Calculated properties

La_Ba in Ba1 F6 Os1 [R-3m, no. 166] (1 in 4) was studied in DFT-LDA, where its total spin moment per cell equals 7.002 μB and its largest on-site spin moment equals 1.405 μB.

Neutral V_Te (site 3 of 5) in Pt4 Se5 Te5 Ti1 [P3m1, no. 156] (45-atom cell) was studied in r2SCAN+D3(BJ) (remark: doubtful), where its total spin moment per cell equals 0.609 μB.

Pd_Bi (site 2 of 2) in Bi2 O4 Sr1 [C2/m, no. 12] (25% Pd) was studied in DFT-LDA (remark: doubtful: the moment doesn't fit the electron count, so bands are partly filled on this k-mesh), where its total spin moment per cell equals 0.800 μB and its largest on-site spin moment equals 0.300 μB.

Within SCAN+rVV10, Mn substituting for Cr (site 1 of 4) in KCr3S5 [C2/m] (1 in 12) (remark: not the ground state) is found to have a total spin moment per cell of 37 μB and a largest on-site spin moment of 3.865 μB.

Se substituting for Al in 2H-CuAlO2 [P63/mmc] (1 in 8) was studied in r2SCAN meta-GGA, where its total spin moment per cell equals 1 μB and its largest on-site spin moment equals 0.352 μB.

Ta substituting for Sb (site 2 of 2) in hexagonal GeSb4Te7 [P-3m1] (1 in 12) was studied in HSE06 hybrid DFT, where its total spin moment per cell equals 2 μB and its largest on-site spin moment equals 1.337 μB.

Within r2SCAN meta-GGA, Bi_Te (site 6 of 6) in Cd5 S1 Te6 Zn2 [P1, no. 1] (1 in 12) (remark: doubtful) is found to have a total spin moment per cell of 0.333 μB and a largest on-site spin moment of 0.073 μB.

Within r2SCAN0, Mn substituting for Zn (6-fold site) in Zn2Mo3O8 [P63mc] (1 in 4) is found to have a total spin moment per cell of 5 μB and a largest on-site spin moment of 4.415 μB.